Within r²SCAN, a neutral Mg-site vacancy (V_Mg) (site 4 of 5) in hexagonal Mg15Bi (space group #187) (32 atoms per supercell) is found to have an average outward breathing displacement of the defect's nearest neighbours of -0.034 Å and a max. displacement of host atoms of 0.103 Å.
Within rVV10, a neutral W-site vacancy (v_W) in orthorhombic W2MoVTe8 (space group #44) (24 atoms per supercell) is found to have an average outward breathing displacement of the defect's nearest neighbours of -0.066 Å and a max. displacement of host atoms of 0.164 Å.
Within r²SCAN, a neutral Ga-site vacancy (V_Ga) (site 1 of 3) in rhombohedral ordered In0.25Ga0.75P0.75As0.25 (space group #160) (32 atoms per supercell) is found to have an average outward breathing displacement of the defect's nearest neighbours of -0.568 Å and a max. displacement of host atoms of 2.181 Å.
A neutral Au-site vacancy (V_Au) (next to 4 Ag and 8 Au) in tetragonal Au3Ag2 (space group #139) (25 atoms per supercell) was studied in r²SCAN, where its average outward breathing displacement of the defect's nearest neighbours equals -0.042 Å and its max. displacement of host atoms equals 0.073 Å.
A neutral As-site vacancy (V_As) (site 1 of 3) in rhombohedral In2Al5P4As3 (space group #160) (42 atoms per supercell) was studied in r²SCAN, where its average outward breathing displacement of the defect's nearest neighbours equals -0.317 Å and its max. displacement of host atoms equals 0.474 Å.
Within GGA-PBEsol, a neutral In-site vacancy (V_In) (next to 6 As) in triclinic In6As5Sb (space group #2) (24 atoms per supercell) is found to have an average outward breathing displacement of the defect's nearest neighbours of 0.048 Å and a max. displacement of host atoms of 0.199 Å.
A neutral Sn-on-Nb antisite (Sn_Nb) (site 1 of 2) in hexagonal Nb4ZnSnC2 (space group #187) (32 atoms per supercell) was studied in r²SCAN, where its average outward breathing displacement of the defect's nearest neighbours equals 0.078 Å and its max. displacement of host atoms equals 0.130 Å.
A neutral Mg-on-Cd antisite in MgCdS2 (space group Pmc21) (32-atom cell) was studied in HSE, where its average outward breathing displacement of the defect's nearest neighbours equals -0.080 Å and its max. displacement of host atoms equals 0.087 Å.
Within r²SCAN, a neutral Al-site vacancy (V_Al) (site 2 of 5) in tetragonal ZnGa3Al12 (space group #123) (32 atoms per supercell) is found to have an average outward breathing displacement of the defect's nearest neighbours of -0.061 Å and a max. displacement of host atoms of 0.096 Å.
Within HSE, a neutral N-site vacancy (V_N) (site 2 of 2) in trigonal Al6N5P (space group #157) (36 atoms per supercell) is found to have an average outward breathing displacement of the defect's nearest neighbours of -0.029 Å and a max. displacement of host atoms of 0.141 Å.
A neutral C-site vacancy (V_C) (next to 3 Cr and 3 Ti) in rhombohedral Ti3CrC4 (space group #166) (32 atoms per supercell) was studied in r²SCAN, where its average outward breathing displacement of the defect's nearest neighbours equals 0.092 Å and its max. displacement of host atoms equals 0.114 Å.
Within r²SCAN, a neutral Ba-site vacancy (V_Ba) in tetragonal BaIrRhP2 (space group #119) (25 atoms per supercell) is found to have an average outward breathing displacement of the defect's nearest neighbours of -0.034 Å and a max. displacement of host atoms of 0.232 Å.
A neutral Te-on-Mo antisite (Te_Mo) (site 2 of 3) in monoclinic Mo6MnTe6 (space group #12) (26 atoms per supercell) was studied in r²SCAN+rVV10 (remark: not the ground state), where its average outward breathing displacement of the defect's nearest neighbours equals 0.156 Å and its max. displacement of host atoms equals 0.398 Å.
A neutral Fe-on-B antisite (Fe_B) in CuAl2-type Fe2B (24 atoms per supercell) was studied in GGA-PBEsol, where its average outward breathing displacement of the defect's nearest neighbours equals 0.067 Å and its max. displacement of host atoms equals 0.085 Å.
A neutral Y-site vacancy (V_Y) in tetragonal Y2PdAg (space group #123) (32 atoms per supercell) was studied in r²SCAN, where its average outward breathing displacement of the defect's nearest neighbours equals -0.019 Å and its max. displacement of host atoms equals 0.754 Å.
Within r²SCAN, a neutral Al-site vacancy (V_Al) in cubic La3AlO (space group #221) (40 atoms per supercell) is found to have an average outward breathing displacement of the defect's nearest neighbours of 0.056 Å and a max. displacement of host atoms of 0.056 Å.
Within r²SCAN+D3(BJ), a neutral S-site vacancy (V_S) (next to 2 Hf and 1 Zr) in triclinic Hf2Zr2SnS10 (space group #2) (30 atoms per supercell) is found to have an average outward breathing displacement of the defect's nearest neighbours of 0.382 Å and a max. displacement of host atoms of 0.477 Å.
A neutral Se vacancy (next to 2 Mg, 3 Pb and 1 Sn) in MgPb2SnSe4 (space group P-1) (32-atom cell) was studied in HSE, where its average outward breathing displacement of the defect's nearest neighbours equals -0.036 Å and its max. displacement of host atoms equals 0.384 Å.
A neutral Ru-site vacancy (V_Ru) in tetragonal Ti2Ru (space group #123) (24 atoms per supercell) was studied in r²SCAN, where its average outward breathing displacement of the defect's nearest neighbours equals -0.036 Å and its max. displacement of host atoms equals 0.068 Å.
A neutral Ag-on-Pt antisite (Ag_Pt) in cubic Mo6PtAg (space group #200) (32 atoms per supercell) was studied in r²SCAN, where its average outward breathing displacement of the defect's nearest neighbours equals 0.012 Å and its max. displacement of host atoms equals 0.014 Å.
Within r²SCAN, a neutral P-on-In antisite (P_In) (site 4 of 6) in trigonal In3PSb2 (space group #156) (36 atoms per supercell) is found to have an average outward breathing displacement of the defect's nearest neighbours of -0.109 Å and a max. displacement of host atoms of 0.349 Å.
A neutral Cu-on-Mg antisite in KMgCuS2 (space group P2/c) (40-atom cell) was studied in r²SCAN, where its average outward breathing displacement of the defect's nearest neighbours equals -0.104 Å and its max. displacement of host atoms equals 0.273 Å.
A neutral Ge vacancy in SrRh2SiGe (space group I4mm) (25-atom cell) was studied in r²SCAN, where its average outward breathing displacement of the defect's nearest neighbours equals 0.046 Å and its max. displacement of host atoms equals 0.135 Å.
A neutral Zr vacancy (next to 2 La and 10 Zr) in LaZr8 (space group I4/mmm) (27-atom cell) was studied in r²SCAN, where its average outward breathing displacement of the defect's nearest neighbours equals -0.016 Å and its max. displacement of host atoms equals 0.555 Å.